Simulation summary

Calculations on BaV₈O₁₆ in P1̄, No. 2 with r2SCAN+U yield a shear modulus of 52 GPa and a Young's modulus of 140 GPa.
With r²SCAN, we obtain for Zr₅Si₃N in P6₃/mcm, No. 193 (wavelength: 920, thickness: 10) a least plasma energy over polarisations of 2.21 eV, a ratio of the second-greatest to the greatest of the three principal plasma energies of 0.65, a reflectance at 920 nm of 49 %, a plasmonic quality −ε1/ε2 at 920 nm of 0.00, a lightness L* of 75 and a redness a* of 1.
In experiments on SrWO4 (I41/a), the thermal conductivity is 3 W/(m K) (single crystal, 298 K). With Boltzmann equation in r2SCAN, we obtain for scheelite SrWO4 in I41/a a share of the lattice thermal conductivity that is tunnelling between modes at 300 K by the Boltzmann equation in r2SCAN of 8.05 %, a ratio of the best direction's lattice thermal conductivity to the worst's at 300 K by the Boltzmann equation in r2SCAN of 1.05, a lattice thermal conductivity in r2SCAN at 300 K in the worst direction of 3.02 W/(m K), a mean width of the phonons, as a share of their frequency, at 300 K by the Boltzmann equation in r2SCAN of 2.24 % and a mean lattice thermal conductivity at 300 K by the Boltzmann equation in r2SCAN of 3.12 W/(m K).
With r²SCAN, we obtain for LiMn3O6 in C2/c a formation energy of -2.08 eV/atom.
Calculations on LiRu6P4 in P-6m2 with r²SCAN yield a formation energy of -0.58 eV/atom.
Calculations on HfSiS in P4/nmm with r²SCAN yield a formation energy of -1.26 eV/atom.
With r2SCAN0, we obtain for Ba₂CuScO₄ in P4/mmm, No. 123 a volume of 16.8 Å³/atom.
In experiments on YAlO3 (Pnma), the formation enthalpy is -1813.4 kJ/mol (perovskite, 298 K). Calculations on YAlO3 in Pnma with r2SCAN+rVV10 yield a formation energy of -3.71 eV/atom.
Calculations on Sc₂GeTe in R3̄m, No. 166 with r2SCAN+rVV10 yield a formation energy of -1.20 eV/atom.
Calculations on Zr₆CN₂ in P4₂/mnm, No. 136 with r²SCAN yield a formation energy of -1.16 eV/atom.
With r2SCAN+rVV10, we obtain for the Ca₃Au (031) surface in Pnma, No. 62 a surface energy of 0.62 J/m2.
With Boltzmann equation in the hybrid HSE06, we obtain for SrTiN2 in P4/nmm (temperature: 300) a mean lattice thermal conductivity in HSE06 at 300 K of 10.6 W/(m K), a lattice thermal conductivity in its worst direction at 300 K by the Boltzmann equation in HSE06 of 9.16 W/(m K), a ratio of the best direction's lattice thermal conductivity to the worst's at 300 K by the Boltzmann equation in HSE06 of 1.24, a mean width of the phonons, as a share of their frequency, at 300 K by the Boltzmann equation in HSE06 of 1.47 % and a share of the lattice thermal conductivity that is tunnelling between modes at 300 K by the Boltzmann equation in HSE06 of 1.80 %.
Calculations on CrGeO₄ in I4₁md, No. 109 with r²SCAN yield a magnetic moment of 0.33 μB/atom.
Calculations on Ca₃Ga₁₁ in Immm, No. 71 with r2SCAN+rVV10 yield a volume of 19.4 Å³/atom.
Calculations on HfVO4 in Cmmm with HSE06 yield a calculated least direct gap of 2.87 eV.
With Eliashberg theory (on r2SCAN's linear response, with PBEsol's spin-orbit correction), we obtain for La₃Ta₂N₆ in I4/mmm, No. 139 a Sommerfeld coefficient γ in r2SCAN, with any correction for spin-orbit coupling of 4.40 mJ/(mol K²), a superconducting temperature by anisotropic Eliashberg theory in r2SCAN, with any correction for spin-orbit coupling of 0.6 K, an electron-phonon coupling λ of 0.406, a superconducting temperature by isotropic Eliashberg theory in r2SCAN, with any correction for spin-orbit coupling of 0.5 K, a London penetration depth without defects in r2SCAN, with any correction for spin-orbit coupling of 86 nm and a coherence length without defects in r2SCAN, with any correction for spin-orbit coupling of 1199 nm.
With r2SCAN+rVV10, we obtain for the Sc₂GeO₅ (101̄) surface in C2/c, No. 15 a surface energy of 1.11 J/m2.
With strained cells' levels (r2SCAN, without spin-orbit coupling), we obtain for CsK(ClO₄)₂ in R3̄m, No. 166 an electrons' deformation potential of 2.3 eV.
Calculations on MgMo₂O₄ in Fd3̄m, No. 227 with r2SCAN+U+rVV10 yield a largest atomic moment of 1.74 μB, a magnetisation of 0.00 T and a lead of parallel spins over the best other order of -229 meV per magnetic atom.
With HSE06, we obtain for Sr₂La₂O₅ in Cmce, No. 64 (temperature: 300) a lattice thermal conductivity in its best direction at 300 K by the Boltzmann equation in HSE06 of 2.09 W/(m K), a mean lattice thermal conductivity with one isotope of each element at 300 K by the Boltzmann equation in HSE06 of 1.94 W/(m K), a share of the heat-carrying phonons' scattering that is by four-phonon collisions at 300 K by the Boltzmann equation in HSE06 of 12.9 %, a free path beyond which half of the heat is carried at 300 K by the Boltzmann equation in HSE06 of 7.2 nm, a lattice thermal conductivity along a at 300 K by the Boltzmann equation in HSE06 of 2.09 W/(m K) and a lattice thermal conductivity along b at 300 K by the Boltzmann equation in HSE06 of 1.68 W/(m K).
Calculations on Y₃GaTe₂ in C2/m, No. 12 with r²SCAN yield a bulk modulus of 58 GPa.
Calculations on Zn₂Sc₂O₅ in R3m, No. 160 with HSE06 yield a calculated least direct gap of 4.26 eV.
With HSE06, we obtain for scheelite-type gadolinium orthovanadate a calculated least direct gap of 4.48 eV and a calculated band gap with spin-orbit coupling of 4.45 eV.
Calculations on defect chalcopyrite cobalt thiogallate with r²SCAN (remark: without scattering by spins) yield a lattice thermal conductivity along a at 300 K by the Boltzmann equation in r2SCAN of 15.35 W/(m K), a lattice thermal conductivity along b at 300 K by the Boltzmann equation in r2SCAN of 15.35 W/(m K), a lattice thermal conductivity along c at 300 K by the Boltzmann equation in r2SCAN of 19.90 W/(m K), a mean lattice thermal conductivity with one isotope of each element at 300 K by the Boltzmann equation in r2SCAN of 17.16 W/(m K) and a lattice thermal conductivity in its best direction at 300 K by the Boltzmann equation in r2SCAN of 19.90 W/(m K).